Simulation summary

Task: estimate the DFT-r2SCAN result for MnZnP7 in #1.
Answer: ε_∞ 17.35, minimum optical vibrational frequency 154 cm-1, max. Gamma-point phonon frequency (incl. LO/TO splitting) 476 cm-1, largest principal refractive index 4.33 and average Mn BEC -6.43 e

Task: estimate the r2SCAN with independent particles and HSE06's gap, where absorption reaches 1 per μm result for Li6BP(PO4)2 in #6.
Answer: E(α = 1 μm⁻¹) 1.58 eV